First-principles data

compound, system, functional, remark, result
clean (111) surface of copper, "reaction HfCp(NMe2)3 → C11H22HfN3* + H* (by C-H scission; HfCp(NMe2)3 = (cyclopentadienyl)tris(dimethylamido)hafnium) at a full inhibitor layer of acetic acid (bound by AcOH → C2H3O2* + ½ H2; 6.7 per nm²), less one molecule per cell,, 1.48 nm² cell, gas at 10 Pa", transition-state theory on r²SCAN+rVV10, not checked against measurements; an unconfirmed saddle; with estimated vibrations, "kB T² d ln k/dT for the reaction from the adsorbed state at 250 °C 1.04 eV; log10 of the attempt frequency for reaction from the adsorbed state in s⁻¹ at 250 °C 12.7; log10 of the surface reaction rate constant relative to the adsorbed state, k in s⁻¹, T = 250 °C 2.7; log10 γ (γ = reaction probability per collision) at 250 °C -10.2"
"methylated amorphous SiO2 (a model of SiOCH), with 2.8 Si-CH3 and 1.4 OH per nm²", "reaction Ru(dmbd)(CO)3 → Ru(dmbd)(CO)2* + CO (Ru(dmbd)(CO)3 = tricarbonyl(2,3-dimethylbutadiene)ruthenium) at a full inhibitor layer of acetic acid (bound by AcOH + OH* → C2H3O2* + H2O; 0.7 per nm²), 1.45 nm² cell, gas at 10 Pa", transition-state theory on HSE06-D3(BJ)//r²SCAN+rVV10, not checked against measurements; an unconfirmed saddle; one patch of a glass that a learned potential made; the slab may have a lower form; with estimated vibrations, "kB T² d ln k/dT for the reaction from the adsorbed state at 250 °C 1.69 eV; log10 of the surface reaction rate constant relative to the adsorbed state, k in s⁻¹, T = 250 °C -3.3; log10 of the rate constant of the reverse reaction in s⁻¹ at 250 °C 10.5; log10 γ (γ = reaction probability per collision) at 250 °C -16.3"
amorphous Al2O3 with 7.2 OH per nm², "reaction O-H* + Mo(NtBu)2(NMe2)2 → O-Mo(NtBu)2(NMe2)* + HNMe2 (Mo(NtBu)2(NMe2)2 = bis(tert-butylimido)bis(dimethylamido)molybdenum) at a full inhibitor layer of bis(dimethylamino)dimethylsilane (bound by SiMe2(NMe2)2 + H* → SiC4H12N* + C2H7N; 1.8 per nm²), less one molecule per cell,, 1.11 nm² cell, gas at 10 Pa", transition-state theory on rev-vdW-DF2//r²SCAN+rVV10, "not checked against measurements; crowded by its periodic images; from a constrained structure, not a true saddle; one patch of a glass that a learned potential made; the slab has a lower form; the top may be a constrained point on the way into the layer; with estimated vibrations", "kB T² d ln k/dT for the reaction from the adsorbed state at 250 °C 0.83 eV; log10 of the surface reaction rate constant relative to the adsorbed state, k in s⁻¹, T = 250 °C 4.0"
amorphous Si3N4 with surface densities of 4.3 NH2 and 4.3 NH per nm², "reaction N-H* + HfCl4 → N-HfCl3* + HCl at a full inhibitor layer of benzenethiol (bound by PhSH + NH2* → C6H5S* + NH3; 3.4 per nm²), 1.16 nm² cell, gas at 10 Pa", transition-state theory on ωB97M-V//r²SCAN+rVV10, not checked against measurements; its edge-sharing tetrahedra may be unusually reactive; one patch of a glass that a learned potential made; the slab has a lower form; with estimated vibrations, "kB T² d ln k/dT for the reaction from the adsorbed state at 250 °C 1.72 eV; log10 of the surface reaction rate constant relative to the adsorbed state, k in s⁻¹, T = 250 °C -5.8; log10 of the rate constant of the reverse reaction in s⁻¹ at 250 °C 11.6; log10 γ (γ = reaction probability per collision) at 250 °C -18.1"
clean TiN(100) surface, "reaction RuO4 → RuO3* + O* at a full inhibitor layer of 1,2,4-triazole (bound by triazole → C2H2N3* + ½ H2; 5.6 per nm²), less one molecule per cell,, 1.78 nm² cell, gas at 10 Pa", transition-state theory on optB88-vdW//r²SCAN+rVV10, "not checked against measurements; from a constrained structure, not a true saddle; with estimated vibrations", "kB T² d ln k/dT for the reaction from the adsorbed state at 250 °C 0.64 eV; log10 of the surface reaction rate constant relative to the adsorbed state, k in s⁻¹, T = 250 °C 7.0; log10 of the rate constant of the reverse reaction in s⁻¹ at 250 °C 11.2; base-10 logarithm of the per-site forward rate in s⁻¹ at 250 °C, assuming no reverse reaction 4.3"
clean (110) surface of tungsten, "reaction MoOF4 → MoF4* + O* at a full inhibitor layer of aniline (bound by aniline → C6H6N* + ½ H2; 2.0 per nm²), 1.48 nm² cell, gas at 10 Pa", transition-state theory on optB88-vdW//r²SCAN+rVV10, not checked against measurements; with estimated vibrations, "kB T² d ln k/dT for the reaction from the adsorbed state at 400 °C 0.16 eV; log10 of the surface reaction rate constant relative to the adsorbed state, k in s⁻¹, T = 400 °C 12.1; log10 of the rate constant of the reverse reaction in s⁻¹ at 400 °C 7.6; log10 γ (γ = reaction probability per collision) at 400 °C 0.0"
bare Ru(0001), "reaction Hf(NMe2)4 → C8H23HfN4* + H* (by C-H scission; Hf(NMe2)4 = tetrakis(dimethylamido)hafnium) at a full inhibitor layer of isopropanol (bound by iPrOH → C3H7O* + ½ H2; 3.8 per nm²), 1.57 nm² cell, gas at 10 Pa", transition-state theory on rev-vdW-DF2//r²SCAN+rVV10, "not checked against measurements; an unconfirmed saddle; the inhibitors move aside, over an unknown barrier; with estimated vibrations", "kB T² d ln k/dT for the reaction from the adsorbed state at 250 °C 1.09 eV; log10 of the surface reaction rate constant relative to the adsorbed state, k in s⁻¹, T = 250 °C -1.9; log10 of the rate constant of the reverse reaction in s⁻¹ at 250 °C 6.7; log10 γ (γ = reaction probability per collision) at 250 °C -17.2"
a-HfO2 slab with 6.7 surface OH per nm², "reaction [C4H7O2]* + HfCp(NMe2)3 → NMe2* + [C4H7O2]Hf(C5H5)(NMe2)2* (HfCp(NMe2)3 = (cyclopentadienyl)tris(dimethylamido)hafnium) at a full inhibitor layer of butanoic acid (bound by nPrCOOH + OH* → C4H7O2* + H2O; 5.0 per nm²), 1.19 nm² cell, gas at 10 Pa", transition-state theory on HSE06-D3(BJ)//r²SCAN+rVV10, "not checked against measurements; from a constrained structure, not a true saddle; one patch of a glass that a learned potential made; with estimated vibrations", "kB T² d ln k/dT for the reaction from the adsorbed state at 250 °C 4.30 eV; log10 of the surface reaction rate constant relative to the adsorbed state, k in s⁻¹, T = 250 °C -33.4; log10 γ (γ = reaction probability per collision) at 250 °C -46.1"